First-principles data

compound, case, functional, remark, result
Si (silicon), "Cl–S defect pair (Cl_i–S_Si), charge 0, spin 1/2, about Cs symmetry, nucleus: Si with 3 Si at 2.30 to 2.31 Å, with the most spin", HSE06, the isotropic part lacks core polarization, A_iso(²⁹Si) -90.3 MHz; anisotropic HF interaction constant b for ²⁹Si (defined by A∥ = a + 2b) -51.6 MHz
gas-phase dissociation WO2(OMe)2 → WO(OMe)2 + O, -, PBE0-D3(BJ)//ωB97X-D3(BJ), not checked against measurements, bond cleavage energy at 0 K 6.92 eV